DFT results

* LaMgSi2 (I41/amd): r2SCAN colour CIELAB (L*) 77, colour CIELAB (a*) 0.00, colour CIELAB (b*) 0.00, colour CIELAB (C*) 0.00
* I6 In1 Ta1 (C2/m, no. 12): r²SCAN+rVV10 field gradient Vzz (In) 8.93 ×10²¹ V/m², field gradient's asymmetry (In) 0.50, quadrupole coupling size (In) 167 MHz, highest NQR line (In) 27.2 MHz, field gradient Vzz (Ta) 11.3 ×10²¹ V/m², field gradient's asymmetry (Ta) 0.04
* F1 H2 O2 Rb1 (P-42_1m, no. 113): r2SCAN electron effective mass 1.20 m_e
* Lu5 Pt3 (P6_3/mcm, no. 193): r2SCAN permittivity at 633 nm (ε1) -5.3, permittivity at 633 nm (ε2) 20
* Cl3 H2 Na1 (P2_1/m, no. 11): r²SCAN+rVV10 hole density of states mass 3.9 m_e, effective density of valence states at 300 K 1.9e+20 per cm³, distance to the next valence band 0.13 eV
* Fe1 Ir2 Pt1 (I-4m2, no. 119): r2SCAN magnetic moment 0.93 μB/atom
* V2Ru3Ge2 (R3m): r2SCAN bulk modulus 229 GPa
* Au1 Cl6 Hg1 Rb2 (C2/m, no. 12): r²SCAN+rVV10 electron mass (along b) 1.1 m_e, electron mass (at 21° from the normal to the ab plane) 5.0 m_e, electron mass (at 2° from [10−1]) 23 m_e
* Br2 Cl2 Np1 (Cmmm, no. 65): r²SCAN+rVV10 largest spin moment within a sphere 2.94 μB
* NbRhPtCu (I-4m2): r2SCAN elastic constant (C11) 310 GPa, elastic constant (C12) 206 GPa, elastic constant (C13) 203 GPa, elastic constant (C33) 354 GPa, elastic constant (C44) 116 GPa, elastic constant (C66) 160 GPa
* Ge1 Hf1 Na2 Te4 (P2/m, no. 10): r²SCAN+rVV10 shifted to the HSE06 gap refractive index at 589 nm (at 41° from a) 4.50, refractive index at 589 nm (at 24° from c) 4.43, refractive index at 589 nm (along b) 4.19
* C10H32CuN2O14P4 (P-1): r²SCAN+rVV10 shifted to the HSE06 gap onset of direct absorption at 1 per μm 5.36 eV, theoretical onset above band gap 0.60 eV, onset of direct absorption at 10 per μm 6.38 eV, direct absorption at 589 nm 0.00 per μm, efficiency of an ideal solar cell 0.5 μm thick by direct absorption 0.0 %